Simulation summary

HSE06 hybrid DFT predicts that Sr4O3 [R-3m] (4 GPa) has a computed band gap of 0.00 eV.

GW (G0W0 from r²SCAN) predicts that Sr2FeAsO6 [I4/m] (AFM stacking of FM (110) layers) (remark: doubtful: differences from other cells or methods may come from unequal k-meshes, smearings or other settings) has a computed band gap of 2.82 eV.

DFT-LDA gives Nb5Te2 [I4/mmm] (+2% biaxial strain parallel to (001)) a computed band gap of 0.00 eV.

HISS+SOC gives HfZr5S6 [P-62m] a computed band gap of 0.00 eV.

HISS gives Sc4TiCd5 [P4/mmm] (-0.5% biaxial strain parallel to (110)) a computed band gap of 0.00 eV.

HSE06+D3(BJ) predicts that CTe2 [Cmce] has a computed band gap of 0.99 eV.

HSEsol gives Li2Ba2SbBi [P-6m2] (+4.5% shear, axes [0001] and [11-20]) a computed band gap of 1.10 eV.

HSE06 hybrid DFT gives BaSrSbBr [R3m] a computed band gap of 1.70 eV.

r²SCAN+rVV10 gives PtTaF6 [C2/m] (-1.2% biaxial strain in the (100) plane) a computed band gap of 0.00 eV.

r²SCAN+D3(BJ)-ATM predicts that C10H8N2S2 [P21/c] (2 GPa) has a computed band gap of 2.75 eV.

N12-SX predicts that Cs3Ag2I [P4/mmm] (+1.5% axial strain in the [100] direction) has a computed band gap of 0.42 eV.

HSE06 hybrid DFT predicts that Pb3HgTe4 [P1] (P1 order with 46% unlike pairs) has a computed band gap of 0.48 eV.